| crystal | case | functional | remark | C_Q (e²qQ/h) of ⁶⁷Zn [MHz] | quadrupolar asymmetry parameter ηQ |
|---|---|---|---|---|---|
| low-density amorphous InGaZnO₄ (5.24 g/cm³) | Zn atom (bonded to 3 O at 1.85 to 1.91 Å), sample 1, generated by quenching, no defect introduced | r2SCAN | such values missed their lab check; a learned potential made the glass | 52.5 | 0.17 |